## (1 0 0) TeSe5 surface in C2, #5, 15.8 Å thick film
HSE06@PBE results
VBM depth below vacuum: 5.84 eV

## (0 1 0) ordered In0.6Ga0.4As0.6Sb0.4 surface in Imm2, #44, 4.3 Å thick film
r2SCAN+D3(BJ) results
VBM depth below vacuum: 4.72 eV